Simulation summary

r2SCAN+U predicts that LiMo₂(PO₄)₃ [No. 5] has a theoretical least direct gap of 1.48 eV.
an optimally tuned hybrid (PBE-based, with a spin-orbit correction) predicts that SnSi2O6 [C2/c] has a theoretical excess of the least direct gap over the band gap, by the optimally tuned hybrid of 0.07 eV.
r2SCAN gives ZnRuO₄ [No. 13] a bulk modulus of 162 GPa.
r2SCAN+rVV10 gives ordered Hg₀.₅Cd₀.₅Se₀.₅S₀.₅ [No. 160] a bulk modulus of 57 GPa.
r2SCAN+rVV10 gives Ag₂SnSe₂S [No. 36] a density of 5.58 g/cm³, an energy above competing phases of 39 meV/atom and a cohesive energy of 3.31 eV/atom.
r2SCAN predicts that LiCdCl₃ [No. 11] has a net moment of 0.00 μB per atom.
r2SCAN+U predicts that Bi₅Fe₂O₁₂ [No. 12] has an energy of formation of -1.33 eV per atom.
r2SCAN gives the (105) surface plane of ordered Zr₀.₇₅Ti₀.₂₅O₂ [No. 121] a surface energy of 1.44 J/m².
r2SCAN+DMFT at 600 K with a fixed double counting, paramagnetic predicts that Fe₇Ni₅ [No. 12] (double counting: fixed, bands: r2scan, kelvin: 600) has a paramagnet's gap by DMFT of 0.0 eV, a paramagnet's largest lasting local moment along one axis by DMFT of 1.93 μB and a largest instantaneous local moment along one axis by DMFT of 2.43 μB.
r2SCAN+rVV10 predicts that the (311) surface plane of B1 PbS has a surface energy of 0.48 J/m².
HSE06 with spin-orbit coupling gives BiInS₂ [No. 11] a theoretical band gap of 0.00 eV.
HSE06 predicts that delafossite CuInO2 [R-3m] has a theoretical least direct gap of 2.64 eV.
HSE06 predicts that LiAg4F5 [I4] has a theoretical band gap of 1.58 eV.
r2SCAN predicts that CaPbAl₄O₈ [No. 44] has a density of 4.46 g/cm³, an energy above competing phases of 24 meV/atom and a cohesive energy of 6.00 eV/atom.
r2SCAN+U gives SrV₃O₇ [No. 59] an energy of formation of -2.72 eV per atom.
r2SCAN predicts that the (11-20) surface plane of Fe₂Ge [No. 164] has a surface energy of 1.11 J/m².
HSE06 predicts that B3 BeSe has a theoretical least direct gap of 5.38 eV. Measurements on it find a smallest direct gap of 5.5 eV (zincblende, direct gap at zone centre).
r2SCAN+rVV10 predicts that Ca₆ZrO₈ [No. 225] has a net moment of 0.00 μB per atom.
AFQMC on cohesion (with the RPA's size correction) gives Li4ZnN2 [Immm] a cohesive energy by AFQMC of 2.93 eV per atom and a share of the cohesive energy that comes from correlation of 51.3 %.
r2SCAN predicts that Ca₂MgWO₆ [No. 14] has a bulk modulus of 150 GPa.
r2SCAN predicts that Al₄SiC₄ [No. 62] has a density of 3.04 g/cm³, an energy above competing phases of 32 meV/atom and a cohesive energy of 5.70 eV/atom. As measured, Al4SiC4 (hexagonal, P63mc) has a density of 3.03 g/cm³.
r2SCAN predicts that Li₂SrSiSe₄ [No. 121] has a density of 3.90 g/cm³, an energy above competing phases of -22 meV/atom and a cohesive energy of 3.86 eV/atom.
r2SCAN gives Hf₂TiC₂ [No. 12] a bulk modulus of 187 GPa.
derived from r2SCAN and from AFQMC on cohesion (with the RPA's size correction) gives chalcopyrite CdSiAs₂ [No. 122] a cohesive energy by AFQMC per volume of 0.1303 eV/Å³.